crystal; symmetry; method; result
hexagonal NaLaGe; P-62m; r²SCAN; E_f -0.58 eV atom⁻¹
rhombohedral La3O2S2; R-3m; GGA-PBE; "modulus of rigidity (G) 45.7 GPa; Young's modulus E 117 GPa"